{"compound": "bixbyite indium oxide", "system": "Ag_In, charge +2, on the In site with 6 O at 2.18 Å", "method": "DFT (r2SCAN)", "mean Bader charge per atom for 6 O atoms lying 2.0 Å from the defect center [e]": -1.06, "mean Bader charge per atom for 6 In atoms lying 3.4 Å from the defect center [e]": 1.93, "mean Bader charge per atom for 3 In atoms lying 3.9 Å from the defect center [e]": 1.93, "mean Bader charge per atom for 2 O atoms lying 4.5 Å from the defect center [e]": -1.26}
{"compound": "gas-phase reaction SiH3(OSiH3) → SiH2 + SiH3(OH)", "method": "ωB97M-V//PBE0-D3(BJ)", "remark": "not checked against measurements", "reaction enthalpy ΔH_r at T = 298 K [kJ mol⁻¹]": 322.3, "Gibbs free energy of reaction at 298 K and 1 bar [kJ mol⁻¹]": 278, "Gibbs free energy of reaction at 500 K and 1 bar [kJ mol⁻¹]": 245, "Gibbs free energy of reaction at 700 K and 1 bar [kJ mol⁻¹]": 211}
{"compound": "an O vacancy in amorphous In-Ga-Zn oxide (In:Ga:Zn = 1:2:1)", "system": "171-atom sample no. 2", "method": "HSE06 + transition-state theory with r2SCAN prefactors", "remark": "a learned potential made the glass; not checked against measurements; corrected for the glass's own relaxation", "activation energy E_a for diffusion of the defect with charge +2 between 100 and 400 °C [eV]": 1.18, "log₁₀(D₀ / cm² s⁻¹) for charge state +2, 100–400 °C": -2.8}
{"compound": "non-crystalline SiO2 with 4.1 surface OH groups per square nanometer", "system": "reaction O-H* + HfCpCl3 → O-Hf(C5H5)Cl2* + HCl (HfCpCl3 = trichloro(cyclopentadienyl)hafnium) at a full inhibitor layer of (dimethylamino)trimethylsilane (bound by SiMe3(NMe2) + H* → SiC3H9* + C2H7N; 2.8 per nm²), less one molecule per cell,, 1.45 nm² cell, gas at 10 Pa", "method": "transition-state theory on r2SCAN+rVV10", "remark": "not checked against measurements; one patch of a glass that a learned potential made; the slab has a lower form; with estimated vibrations", "log₁₀ of the net reaction rate per surface site (s⁻¹) at 150 °C, side reactions ignored": -1.9, "log₁₀ of the net reaction rate per surface site (s⁻¹) at 250 °C, side reactions ignored": -1.9, "log₁₀ of the net reaction rate per surface site (s⁻¹) at 350 °C, side reactions ignored": -1.9}
{"compound": "gaseous HfBr4", "system": "10 Pa in 100 Pa of N2", "method": "r2SCAN-D4//PBE0-D3(BJ)", "remark": "not checked against measurements", "log10 of the equilibrium share of formula units existing as monomer at 100 °C": 0.0, "log10 of the equilibrium share of formula units existing as monomer at 200 °C": 0.0, "log10 of the equilibrium share of formula units existing as monomer at 300 °C": 0.0, "log10 of the equilibrium share of formula units existing as monomer at 400 °C": 0.0}
{"compound": "Ba-doped polar orthorhombic HfO2 (Pca2₁) with Ba on 3.12% of cation sites and charge-compensating vacancies on 1.56% of O sites", "system": "(111) film at +3% biaxial strain, one quasi-random Hf31BaO63 cell", "method": "DFT (LDA)", "remark": "not checked against measurements", "cell length a [angstrom]": 5.268, "b-axis lattice parameter [angstrom]": 5.044, "unit-cell edge c [angstrom]": 5.070}
{"compound": "bare (100) face of TiN", "system": "reaction Mo(MeCp)(CO)2(NO) → Mo(MeCp)(CO)2* + NO* (Mo(MeCp)(CO)2(NO) = dicarbonyl(methylcyclopentadienyl)(nitrosyl)molybdenum), 1.16 nm² cell", "method": "r2SCAN+rVV10", "remark": "this method missed its lab check on barriers; a structure isn't fully relaxed", "barrier height measured from the adsorbed state [eV]": 1.67, "E_TS relative to the separated reactants [eV]": -1.28}
{"compound": "amorphous InGaZnO4 (cooled at 270 K/ps)", "system": "O atom (bonded to 1 Ga and 2 Zn at 1.87 to 1.92 Å), defect-free, quenched sample 8", "method": "LAK on r2SCAN geometries", "remark": "such values missed their lab check; a learned potential made the glass", "¹⁷O NMR quadrupolar coupling parameter C_Q [MHz]": 3.16}